First-principles data

With ωB97M-V//ωB97X-D3(BJ), we obtain for gaseous Ni(acac)(CH3) (acac: acetylacetonate) (remark: the singlet is spin-contaminated, so the true gap may be twice this) an energy of the singlet relative to the triplet of 30.2 kJ/mol.
With ωB97M-V//ωB97X-D3(BJ), we obtain for gaseous Mo(CH3S)Cl3 (remark: the singlet is spin-contaminated, so the true gap may be twice this) an energy of the singlet relative to the triplet of 25.0 kJ/mol.